AuAg in #51 by RPA@r²SCAN => ΔH_mix from the P63/mmc end members Au and Ag -50.80 meV/atom